According to GGA-PBEsol, HgZn₃S₄ (Pm) ((010) plane strained biaxially by +3%, remaining dimensions unchanged) (remark: without LO-TO splitting) has a top zone-centre optical mode of 311 cm-1. According to PBE+D3(BJ), Mg₂Br₃I (P3m1) (pressure: 1 GPa) has a mean atomic volume of 26.8 Å³/atom. According to SevenNet-l3i5 (machine-learned potential), Ga₂Al₂GeO₈ (Cm) ([001] axis strained uniaxially by -2%) has a mean atomic volume of 10.7 Å³/atom. At the GGA-PBE level, Pb5S3Se2 (Imm2) (remark: doubtful) shows an electron band mass of 0.17 m_e.